First-principles data

ordered Cd0.25Zn0.75Se in P-43m, No. 215 by r2SCAN (remark: signs depend on the cell's orientation) -> piezoelectric stress coefficient (e14) 0.06 C/m²
ordered ZnTe0.8S0.2 in Imm2, No. 44 by r2SCAN+rVV10 and r2SCAN (remark: signs depend on the cell's orientation) -> piezoelectric stress coefficient (e15) 0.05 C/m², piezoelectric stress coefficient (e24) -0.03 C/m², piezoelectric stress coefficient (e31) 0.07 C/m², piezoelectric stress coefficient (e32) -0.03 C/m², piezoelectric stress coefficient (e33) 0.04 C/m²
ZnIn2SnP4 in I-42m, No. 121 by r2SCAN (remark: signs depend on the cell's orientation) -> piezoelectric stress coefficient (e14) -0.01 C/m², piezoelectric stress coefficient (e36) -0.01 C/m²
Ba4Lu6O13 in Iba2, No. 45 by r2SCAN (remark: signs depend on the cell's orientation) -> piezoelectric stress coefficient (e15) -0.15 C/m², piezoelectric stress coefficient (e24) -0.12 C/m², piezoelectric stress coefficient (e31) -0.24 C/m², piezoelectric stress coefficient (e32) -0.59 C/m², piezoelectric stress coefficient (e33) -0.30 C/m²
CaLaCrSnO6 in Pc, No. 7 by r2SCAN+U and HSE06 (remark: signs depend on the cell's orientation) -> piezoelectric stress coefficient (e11) 0.12 C/m², piezoelectric stress coefficient (e12) -0.14 C/m², piezoelectric stress coefficient (e13) -0.15 C/m², piezoelectric stress coefficient (e15) 0.00 C/m², piezoelectric stress coefficient (e24) 0.02 C/m², piezoelectric stress coefficient (e26) -0.05 C/m²
YInTeO6 in P312, No. 149 by r2SCAN (remark: signs depend on the cell's orientation) -> piezoelectric stress coefficient (e14) -0.12 C/m², piezoelectric stress coefficient (e22) 0.23 C/m²
ordered CdTe0.5S0.5 in P-4m2, No. 115 by r2SCAN+rVV10 and r2SCAN (remark: signs depend on the cell's orientation) -> piezoelectric stress coefficient (e15) 0.17 C/m², piezoelectric stress coefficient (e31) 0.19 C/m²
low-temperature 2H-BaMnO3 by r2SCAN+U and HSE06 (remark: signs depend on the cell's orientation) -> piezoelectric stress coefficient (e15) -0.03 C/m², piezoelectric stress coefficient (e31) -0.42 C/m², piezoelectric stress coefficient (e33) -1.52 C/m²
ordered Sc0.25Ga0.75N in Cm, No. 8 by r2SCAN (remark: signs depend on the cell's orientation) -> piezoelectric stress coefficient (e31) -0.53 C/m², piezoelectric stress coefficient (e32) 0.23 C/m², piezoelectric stress coefficient (e33) 0.15 C/m², piezoelectric stress coefficient (e35) -0.12 C/m²
Cu2B2Se3S in C2, No. 5 by r2SCAN (remark: signs depend on the cell's orientation) -> piezoelectric stress coefficient (e14) -0.20 C/m², piezoelectric stress coefficient (e16) 0.11 C/m², piezoelectric stress coefficient (e21) 0.04 C/m², piezoelectric stress coefficient (e22) 0.05 C/m², piezoelectric stress coefficient (e23) 0.05 C/m², piezoelectric stress coefficient (e25) -0.05 C/m²
BaAg2SnS4 in I222, No. 23 by r2SCAN (remark: signs depend on the cell's orientation) -> piezoelectric stress coefficient (e14) 0.03 C/m², piezoelectric stress coefficient (e25) -0.11 C/m², piezoelectric stress coefficient (e36) -0.03 C/m²
BaTi2O5 in C2, No. 5 by r2SCAN (remark: signs depend on the cell's orientation) -> piezoelectric stress coefficient (e34) -0.55 C/m², piezoelectric stress coefficient (e36) 0.10 C/m²
Ti3O3N2 in Cm, No. 8 by r2SCAN (remark: signs depend on the cell's orientation) -> piezoelectric stress coefficient (e11) 0.29 C/m², piezoelectric stress coefficient (e12) 0.64 C/m², piezoelectric stress coefficient (e13) 0.22 C/m², piezoelectric stress coefficient (e15) 0.01 C/m², piezoelectric stress coefficient (e24) 0.14 C/m², piezoelectric stress coefficient (e26) 0.23 C/m²
Li2B3O4F3 in P212121 by r2SCAN (remark: signs depend on the cell's orientation) -> piezoelectric stress coefficient (e14) 0.05 C/m², piezoelectric stress coefficient (e25) -0.12 C/m², piezoelectric stress coefficient (e36) -0.08 C/m²
BaGe2P2 in P42mc, No. 105 by r2SCAN (remark: signs depend on the cell's orientation) -> piezoelectric stress coefficient (e15) -0.06 C/m², piezoelectric stress coefficient (e31) 0.01 C/m², piezoelectric stress coefficient (e33) 0.03 C/m²
Y2AgCuO4 in P-6m2 by r2SCAN (remark: signs depend on the cell's orientation) -> piezoelectric stress coefficient (e22) 0.02 C/m²
SiS in Cmc21 by r2SCAN+rVV10 and r2SCAN (remark: signs depend on the cell's orientation) -> piezoelectric stress coefficient (e15) -0.03 C/m², piezoelectric stress coefficient (e24) 0.01 C/m², piezoelectric stress coefficient (e31) 0.01 C/m², piezoelectric stress coefficient (e32) -0.11 C/m², piezoelectric stress coefficient (e33) -0.38 C/m²
MgScAlO4 in R3m by r2SCAN (remark: signs depend on the cell's orientation) -> piezoelectric stress coefficient (e15) 0.29 C/m², piezoelectric stress coefficient (e22) 0.35 C/m², piezoelectric stress coefficient (e31) 0.27 C/m², piezoelectric stress coefficient (e33) -0.79 C/m²
Gd3Y13O24 in P1, No. 1 by r2SCAN and HSE06 (remark: signs depend on the cell's orientation) -> piezoelectric stress coefficient (e21) 0.01 C/m², piezoelectric stress coefficient (e22) 0.02 C/m², piezoelectric stress coefficient (e23) 0.01 C/m², piezoelectric stress coefficient (e24) -0.01 C/m², piezoelectric stress coefficient (e25) 0.00 C/m², piezoelectric stress coefficient (e26) 0.00 C/m²
Ag3VSe3S in R3m, No. 160 by r2SCAN+rVV10 and r2SCAN (remark: signs depend on the cell's orientation) -> piezoelectric stress coefficient (e15) 0.05 C/m², piezoelectric stress coefficient (e22) 0.08 C/m², piezoelectric stress coefficient (e31) 0.07 C/m², piezoelectric stress coefficient (e33) -0.10 C/m²
AgCuGa2Te2Se2 in C2, No. 5 by r2SCAN+rVV10 and r2SCAN (remark: signs depend on the cell's orientation) -> piezoelectric stress coefficient (e14) 0.00 C/m², piezoelectric stress coefficient (e16) 0.06 C/m², piezoelectric stress coefficient (e21) -0.07 C/m², piezoelectric stress coefficient (e22) 0.00 C/m², piezoelectric stress coefficient (e23) 0.05 C/m², piezoelectric stress coefficient (e25) 0.01 C/m²
SrCaLaBiO6 in Pc, No. 7 by r2SCAN (remark: signs depend on the cell's orientation) -> piezoelectric stress coefficient (e31) -0.05 C/m², piezoelectric stress coefficient (e32) -0.21 C/m², piezoelectric stress coefficient (e33) -0.14 C/m², piezoelectric stress coefficient (e35) 0.17 C/m²
AlCr2VO6 in R3, No. 146 by r2SCAN+U and HSE06 (remark: signs depend on the cell's orientation) -> piezoelectric stress coefficient (e11) 0.23 C/m², piezoelectric stress coefficient (e14) 0.04 C/m², piezoelectric stress coefficient (e15) 0.07 C/m², piezoelectric stress coefficient (e22) -0.12 C/m², piezoelectric stress coefficient (e31) -0.45 C/m², piezoelectric stress coefficient (e33) -0.17 C/m²
YBiNi2O6 in R3 by r2SCAN+U and HSE06 (remark: signs depend on the cell's orientation) -> piezoelectric stress coefficient (e11) -0.34 C/m², piezoelectric stress coefficient (e14) -0.04 C/m², piezoelectric stress coefficient (e15) 0.13 C/m², piezoelectric stress coefficient (e22) 0.22 C/m², piezoelectric stress coefficient (e31) -0.43 C/m², piezoelectric stress coefficient (e33) -1.41 C/m²
Y3Au3Sb4 in I-43d, No. 220 by r2SCAN (remark: signs depend on the cell's orientation) -> piezoelectric stress coefficient (e14) -0.94 C/m²
AgCuIn2Sn2S8 in Imm2, No. 44 by r2SCAN (remark: signs depend on the cell's orientation) -> piezoelectric stress coefficient (e15) 0.10 C/m², piezoelectric stress coefficient (e24) -0.17 C/m², piezoelectric stress coefficient (e31) 0.10 C/m², piezoelectric stress coefficient (e32) -0.12 C/m², piezoelectric stress coefficient (e33) -0.02 C/m²
Cu2CrS4 in I-42m by r2SCAN+rVV10 and r2SCAN (remark: signs depend on the cell's orientation) -> piezoelectric stress coefficient (e14) -0.08 C/m², piezoelectric stress coefficient (e36) 0.04 C/m²
LiC5H3O2N4·2H2O in P1, No. 1 by r2SCAN+rVV10 and r2SCAN (remark: signs depend on the cell's orientation) -> piezoelectric stress coefficient (e11) -0.09 C/m², piezoelectric stress coefficient (e12) -0.24 C/m², piezoelectric stress coefficient (e13) -0.02 C/m², piezoelectric stress coefficient (e14) 0.04 C/m², piezoelectric stress coefficient (e15) 0.03 C/m², piezoelectric stress coefficient (e16) 0.10 C/m²
KNiP3O9 in R3, No. 146 by r2SCAN+U and HSE06 (remark: signs depend on the cell's orientation) -> piezoelectric stress coefficient (e11) 0.06 C/m², piezoelectric stress coefficient (e14) 0.01 C/m², piezoelectric stress coefficient (e15) -0.05 C/m², piezoelectric stress coefficient (e22) -0.07 C/m², piezoelectric stress coefficient (e31) -0.05 C/m², piezoelectric stress coefficient (e33) -0.07 C/m²
SrCrSeO6 in C2, No. 5 by r2SCAN and HSE06 (remark: signs depend on the cell's orientation) -> piezoelectric stress coefficient (e34) 0.08 C/m², piezoelectric stress coefficient (e36) 0.05 C/m²
Mg2MoO4 in P4122, No. 91 by r2SCAN+U and HSE06 (remark: signs depend on the cell's orientation) -> piezoelectric stress coefficient (e14) 0.04 C/m²
HfOSe in P213, No. 198 by r2SCAN (remark: signs depend on the cell's orientation) -> piezoelectric stress coefficient (e14) -0.39 C/m²